Computed values

Calculations on monoclinic CrMnB [#12] with r2SCAN meta-GGA yield a shortest B–B distance of 1.90 Å, a minimum manganese–boron bond distance d$_{min}$ of 2.17 Å and a minimum chromium–boron bond distance d$_{min}$ of 2.19 Å. With r2SCAN meta-GGA, we obtain for rhombohedral Cs$_{2}$ScTe$_{3}$O$_{12}$ [#166] a minimum tellurium–oxygen bond distance d$_{min}$ of 1.86 Å, a minimum scandium–oxygen bond distance d$_{min}$ of 2.08 Å and a minimum cesium–oxygen bond distance d$_{min}$ of 3.16 Å. With r2SCAN meta-GGA, we obtain for cubic Sr$_{3}$Pd$_{4}$In$_{4}$ [#217] a minimum palladium–indium bond distance d$_{min}$ of 2.59 Å and a minimum strontium–indium bond distance d$_{min}$ of 3.39 Å. Calculations on monoclinic Sr$_{8}$TlIn$_{2}$ [#12] with r2SCAN meta-GGA yield a minimum strontium–indium bond distance d$_{min}$ of 3.38 Å and a minimum strontium–thallium bond distance d$_{min}$ of 3.48 Å.